W11Al4(100) slab (space group P-1) by r²SCAN → surface energy 3.06 J/m2
SrPt2As2(21-2) slab (space group P21/c) by r2SCAN+rVV10 → surface energy 0.97 J/m2
LaScAl4(10-11) slab (space group R-3m) by r2SCAN+rVV10 → surface energy 1.40 J/m2
HfZn (space group Pm-3m), (211) surface by r²SCAN → surface energy 2.06 J/m2
kesterite Ag2ZnSiS4(101) slab by r²SCAN → surface energy 0.43 J/m2
BaPbCl2F2(101) slab (space group P4mm) by r²SCAN → surface energy 0.41 J/m2
S2O5F2(211) slab (space group P-421c) by r2SCAN+rVV10 → surface energy 0.13 J/m2
Rh5Ga6(100) slab (space group Immm) by r²SCAN → surface energy 1.31 J/m2
Pb2VO2(SeO3)2Cl(001) slab (space group P21) by r²SCAN → surface energy 0.28 J/m2
ZnNi15Si8O32(11-1) slab (space group C2/m) by r2SCAN+U → surface energy 1.81 J/m2
Ba2N(01-18) slab (space group R-3m) by r2SCAN+rVV10 (remark: perhaps lowered by a distortion) → surface energy 0.46 J/m2
Sc2(CN2)3 (space group R-3c), (11-20) surface by r2SCAN+rVV10 → surface energy 0.80 J/m2
In4As3S (space group I-42m), (114) surface by r2SCAN+rVV10 → surface energy 0.48 J/m2
BaNi2Al3(110) slab (space group Cmcm), spin polarisation off by r²SCAN → surface energy 0.98 J/m2
Th3Sn2N2(40-1) slab (space group C2/m) by r2SCAN+rVV10 → surface energy 1.00 J/m2
Li2SiO3(100) slab (space group Cmc21) by r²SCAN → surface energy 0.69 J/m2